Computed values

LaCoAuGa2 (space group P4/nmm); rVV10 (remark: without LO-TO splitting); highest phonon wavenumber at q = 0 (without LO–TO splitting) 238 cm-1
lanthanum scandate (space group P3m1); PBEsol (remark: without LO-TO splitting); highest phonon wavenumber at q = 0 (without LO–TO splitting) 576 cm-1
LiAgNaTaTe4 (space group P222); PET-OMAD-S (machine-learned potential) (remark: without LO-TO splitting); highest phonon wavenumber at q = 0 (without LO–TO splitting) 360 cm-1
CaPdSn4 (space group Cmcm); PET-OMat-S (machine-learned potential) (remark: without LO-TO splitting); highest phonon wavenumber at q = 0 (without LO–TO splitting) 163 cm-1